Simulation summary

Compound, Case, Method, Remark, Result
"hydroxylated α-cristobalite SiO2(101) (single silanols, 4.9 OH/nm²)", "In atom (in CH5InN; bonded to N and C, and to 2 O of the surface) of the adsorbed product of the step O-InMe2* + NH3 → O-InMe(NH2)* + CH4 (earlier: InMe3 binds at O-H and loses Me as CH4), surface coverage 0.61 nm⁻²", HSE06 ΔSCF on r²SCAN+rVV10 geometries, not checked against measurements; the product may have lower forms, binding-energy shift ΔEB of the In 3d5/2 peak from In with 3 C neighbours in trimethylindium vapour 0.70 eV
amorphous HfO2 with a surface OH density of 6.7 nm⁻², "band of the Hf-O stretch of OH bonded to two Hf (mixed with the Hf-Cl stretch of Cl bonded to Hf; the lower in wavenumber of 2 such; one mode per cell) at the reacting site after the step O-HfCl3* + H2O → O-HfCl2(OH)* + HCl (earlier: HfCl4 binds at O-H and loses Cl as HCl), 1.2 nm² supercell", GGA-PBEsol, "such values missed their lab check in r2SCAN+rVV10; one small patch, and a learned potential made the glass; the product may have lower forms; less sure, as it couples to atoms that were held", ω_harm 326 1/cm